DFT results

optB88-vdW gives orthorhombic Nb3W3Mo2 intermetallic (Immm, #71) a density of states within about 0.2 eV of the Fermi energy of 0.495 states/eV per atom.
vdW-DF2 predicts that the (10-11) facet of trigonal GaSiO3 (P-31m, #162) (d_slab = 10.1 Å) has an EA of 4.13 eV.
HISS predicts that a neutral Sc vacancy (12-fold site) in Sc3Cu6Ga5 (C2/m) (28-atom cell) has a density of states within about 0.4 eV of the Fermi energy of 0.340 states/eV per atom.
HSE03 predicts that Bi substituting for Si in Ca5AuSi2 (Fmmm) (1 in 8) (remark: doubtful: the average over energy may be far from the value at the Fermi level itself, and can even change the other way) has a density of states within about 0.4 eV of the Fermi energy of 0.454 states/eV per atom.
r²SCAN predicts that a Sb-for-Si substitution (site 3 of 3) in monoclinic titanium tantalum silicide (Ti3Ta3Si4) (C2, #5) (1/12 substitution) has a density of states within about 0.4 eV of the Fermi energy of 0.349 states/eV per atom.
HISS gives monoclinic La7RuPt4 intermetallic (Cm, #8) a density of states within about 0.4 eV of the Fermi energy of 0.586 states/eV per atom.
r²SCAN gives the (010) facet of monoclinic lanthanum iron aluminum carbide (La2Fe2Al2C) (C2/m, #12) (d_slab = 6.3 Å) a WF of 3.67 eV.
HSE06 gives r-TiAl2 a density of states within about 0.4 eV of the Fermi energy of 0.327 states/eV per atom.